## isolated neutral Br–Sb atom pair, most stable electronic state found, plus sign indicates excess positive charge on the Sb side
scalar-relativistic r²SCAN results
dipole moment function μ(R) at R = 0.7 Å: -3.30 D
dipole moment function μ(R) at R = 0.8 Å: -2.82 D
dipole moment function μ(R) at R = 0.9 Å: -2.42 D
dipole moment function μ(R) at R = 1 Å: -2.32 D
dipole moment function μ(R) at R = 1.1 Å: -2.40 D
dipole moment function μ(R) at R = 1.2 Å: -2.52 D

## gaseous InEt2(hmds), name: (bis(trimethylsilyl)amido)diethylindium (INCA-1)
ωB97M-V without VV10//ωB97X-D3(BJ) results
electric dipole moment: 1.42 D